r²SCAN+rVV10 gives the band of the Hf-O stretch of OH bonded to Hf (mixed with the bend of OH bonded to Hf; the higher in wavenumber of 2 such; one mode per cell) at the reacting site before the step Hf-O-H* + ZrCl4 → Hf-O-ZrCl3* + HCl (earlier: HfCl4 binds at O-H and loses Cl as HCl, then H2O replaces the grafted group's Cl with OH, releasing HCl (three times)) on hydroxylated (101) face of α-cristobalite SiO$_2$ with 4.9 OH nm⁻² present as single silanols (supercell cross-section 1.6 nm²) an average length of the stretching bonds of 1.987 Å and a Cartesian interatomic force constant along the bond of 17.2 eV/Å².